Computed values

According to r²SCAN, the (103) surface of ZnPtO2 (P-4m2) has a surface energy of 1.43 J/m².